First-principles data

B2 LiPd, r²SCAN geometry
functional: r²SCAN + Boltzmann transport with a constant mean free path
remark: not checked against measurements
Δρ⊥/ρ0 (orbital, averaged over three axes, Bλ = 100 T·nm): 0.22 %
Δρ⊥/ρ0 (orbital, averaged over three axes, Bλ = 1000 T·nm): 4.1 %
longitudinal orbital magnetoresistance Δρ/ρ at Bℓ = 100 T nm, averaged over three axes: 0.023 %
longitudinal orbital magnetoresistance Δρ/ρ at Bℓ = 1000 T nm, averaged over three axes: 0.65 %

monoclinic Y5Ru2 in C2/c, crystal structure from r²SCAN, cell edges b, c, a in order of increasing length
functional: PBEsol + Boltzmann transport with a constant mean free path
remark: not checked against measurements
Δρ⊥/ρ0 (orbital, averaged over three axes, Bλ = 100 T·nm): 5.6 %
Δρ⊥/ρ0 (orbital, averaged over three axes, Bλ = 1000 T·nm): 110 %
longitudinal orbital magnetoresistance Δρ/ρ at Bℓ = 100 T nm, averaged over three axes: 3.0 %
longitudinal orbital magnetoresistance Δρ/ρ at Bℓ = 1000 T nm, averaged over three axes: 48 %

orthorhombic YNiAl3 in Pnma, after r2SCAN structural relaxation, unit cell with b < a < c
functional: HSE06 + Boltzmann transport with a constant mean free path
remark: not checked against measurements
Δρ⊥/ρ0 (orbital, averaged over three axes, Bλ = 100 T·nm): 2.0 %
Δρ⊥/ρ0 (orbital, averaged over three axes, Bλ = 1000 T·nm): 44 %
longitudinal orbital magnetoresistance Δρ/ρ at Bℓ = 100 T nm, averaged over three axes: 0.66 %
longitudinal orbital magnetoresistance Δρ/ρ at Bℓ = 1000 T nm, averaged over three axes: 12 %

hexagonal LuRu3B2 in P6/mmm, r²SCAN geometry
functional: LAK + Boltzmann transport with a constant mean free path
remark: not checked against measurements
Δρ⊥/ρ0 (orbital, averaged over three axes, Bλ = 100 T·nm): 1.5 %
Δρ⊥/ρ0 (orbital, averaged over three axes, Bλ = 1000 T·nm): 37 %
longitudinal orbital magnetoresistance Δρ/ρ at Bℓ = 100 T nm, averaged over three axes: 0.81 %
longitudinal orbital magnetoresistance Δρ/ρ at Bℓ = 1000 T nm, averaged over three axes: 17 %

tetragonal SrSnP in P4/nmm, r²SCAN geometry
functional: LAK + Boltzmann transport with a constant mean free path
remark: not checked against measurements; without dispersion, so weakly bound layers or chains may lie too far apart
Δρ⊥/ρ0 (orbital, averaged over three axes, Bλ = 100 T·nm): 0.60 %
Δρ⊥/ρ0 (orbital, averaged over three axes, Bλ = 1000 T·nm): 18 %
longitudinal orbital magnetoresistance Δρ/ρ at Bℓ = 100 T nm, averaged over three axes: 0.13 %
longitudinal orbital magnetoresistance Δρ/ρ at Bℓ = 1000 T nm, averaged over three axes: 3.6 %

SrZnSi in P63/mmc, r2SCAN structure
functional: r²SCAN + spin-orbit coupling + Boltzmann transport with a constant mean free path
remark: not checked against measurements
Δρ⊥/ρ0 (orbital, averaged over three axes, Bλ = 100 T·nm): 2.1 %
Δρ⊥/ρ0 (orbital, averaged over three axes, Bλ = 1000 T·nm): 78 %
longitudinal orbital magnetoresistance Δρ/ρ at Bℓ = 100 T nm, averaged over three axes: 0.059 %
longitudinal orbital magnetoresistance Δρ/ρ at Bℓ = 1000 T nm, averaged over three axes: 1.6 %

shandite-type Pd3Tl2S2, r²SCAN geometry
functional: HSE06 + Boltzmann transport with a constant mean free path
remark: not checked against measurements
Δρ⊥/ρ0 (orbital, averaged over three axes, Bλ = 100 T·nm): 4.2 %
Δρ⊥/ρ0 (orbital, averaged over three axes, Bλ = 1000 T·nm): 120 %
longitudinal orbital magnetoresistance Δρ/ρ at Bℓ = 100 T nm, averaged over three axes: 2.9 %
longitudinal orbital magnetoresistance Δρ/ρ at Bℓ = 1000 T nm, averaged over three axes: 72 %

tetragonal Zr2Ag in I4/mmm, r²SCAN geometry
functional: PBEsol + Boltzmann transport with a constant mean free path
remark: not checked against measurements
Δρ⊥/ρ0 (orbital, averaged over three axes, Bλ = 100 T·nm): 0.89 %
Δρ⊥/ρ0 (orbital, averaged over three axes, Bλ = 1000 T·nm): 39 %
longitudinal orbital magnetoresistance Δρ/ρ at Bℓ = 100 T nm, averaged over three axes: 0.53 %
longitudinal orbital magnetoresistance Δρ/ρ at Bℓ = 1000 T nm, averaged over three axes: 17 %

orthorhombic Pt2Al in Pnma, after r2SCAN structural relaxation, unit cell with b < a < c
functional: r²SCAN + spin-orbit coupling + Boltzmann transport with a constant mean free path
remark: not checked against measurements
Δρ⊥/ρ0 (orbital, averaged over three axes, Bλ = 100 T·nm): 2.0 %
Δρ⊥/ρ0 (orbital, averaged over three axes, Bλ = 1000 T·nm): 52 %
longitudinal orbital magnetoresistance Δρ/ρ at Bℓ = 100 T nm, averaged over three axes: 0.75 %
longitudinal orbital magnetoresistance Δρ/ρ at Bℓ = 1000 T nm, averaged over three axes: 18 %

Ti2PbC MAX phase, r²SCAN geometry
functional: HSE06 + Boltzmann transport with a constant mean free path
remark: not checked against measurements
Δρ⊥/ρ0 (orbital, averaged over three axes, Bλ = 100 T·nm): 1.1 %
Δρ⊥/ρ0 (orbital, averaged over three axes, Bλ = 1000 T·nm): 34 %
longitudinal orbital magnetoresistance Δρ/ρ at Bℓ = 100 T nm, averaged over three axes: 0.58 %
longitudinal orbital magnetoresistance Δρ/ρ at Bℓ = 1000 T nm, averaged over three axes: 9.3 %

orthorhombic Y3Cu4Sn4 in Immm, crystal structure from r²SCAN, cell edges a, b, c in order of increasing length
functional: PBEsol + Boltzmann transport with a constant mean free path
remark: not checked against measurements
Δρ⊥/ρ0 (orbital, averaged over three axes, Bλ = 100 T·nm): 1.8 %
Δρ⊥/ρ0 (orbital, averaged over three axes, Bλ = 1000 T·nm): 43 %
longitudinal orbital magnetoresistance Δρ/ρ at Bℓ = 100 T nm, averaged over three axes: 0.57 %
longitudinal orbital magnetoresistance Δρ/ρ at Bℓ = 1000 T nm, averaged over three axes: 11 %

hexagonal CaPdPb in P-62m, r²SCAN geometry
functional: LAK + Boltzmann transport with a constant mean free path
remark: not checked against measurements
Δρ⊥/ρ0 (orbital, averaged over three axes, Bλ = 100 T·nm): 1.6 %
Δρ⊥/ρ0 (orbital, averaged over three axes, Bλ = 1000 T·nm): 30 %
longitudinal orbital magnetoresistance Δρ/ρ at Bℓ = 100 T nm, averaged over three axes: 0.72 %
longitudinal orbital magnetoresistance Δρ/ρ at Bℓ = 1000 T nm, averaged over three axes: 10 %

tetragonal Ti3Pd5 in P4/mmm, r²SCAN geometry
functional: HSE06 + Boltzmann transport with a constant mean free path
remark: not checked against measurements; the lattice has imaginary phonons at 295 K in one or more functionals
Δρ⊥/ρ0 (orbital, averaged over three axes, Bλ = 100 T·nm): 2.4 %
Δρ⊥/ρ0 (orbital, averaged over three axes, Bλ = 1000 T·nm): 55 %
longitudinal orbital magnetoresistance Δρ/ρ at Bℓ = 100 T nm, averaged over three axes: 0.86 %
longitudinal orbital magnetoresistance Δρ/ρ at Bℓ = 1000 T nm, averaged over three axes: 12 %

Ta2N in P-3m1, r2SCAN structure
functional: PBEsol + Boltzmann transport with a constant mean free path
remark: not checked against measurements
Δρ⊥/ρ0 (orbital, averaged over three axes, Bλ = 100 T·nm): 1.4 %
Δρ⊥/ρ0 (orbital, averaged over three axes, Bλ = 1000 T·nm): 31 %
longitudinal orbital magnetoresistance Δρ/ρ at Bℓ = 100 T nm, averaged over three axes: 0.66 %
longitudinal orbital magnetoresistance Δρ/ρ at Bℓ = 1000 T nm, averaged over three axes: 15 %

C15 HfW2, r²SCAN geometry
functional: HSE06 + Boltzmann transport with a constant mean free path
remark: not checked against measurements
Δρ⊥/ρ0 (orbital, averaged over three axes, Bλ = 100 T·nm): 0.75 %
Δρ⊥/ρ0 (orbital, averaged over three axes, Bλ = 1000 T·nm): 25 %
longitudinal orbital magnetoresistance Δρ/ρ at Bℓ = 100 T nm, averaged over three axes: 0.12 %
longitudinal orbital magnetoresistance Δρ/ρ at Bℓ = 1000 T nm, averaged over three axes: 4.1 %

TaRuP in Pnma, r2SCAN structure, axes b < a < c
functional: r²SCAN + spin-orbit coupling + Boltzmann transport with a constant mean free path
remark: not checked against measurements
Δρ⊥/ρ0 (orbital, averaged over three axes, Bλ = 100 T·nm): 1.6 %
Δρ⊥/ρ0 (orbital, averaged over three axes, Bλ = 1000 T·nm): 60 %
longitudinal orbital magnetoresistance Δρ/ρ at Bℓ = 100 T nm, averaged over three axes: 0.35 %
longitudinal orbital magnetoresistance Δρ/ρ at Bℓ = 1000 T nm, averaged over three axes: 8.9 %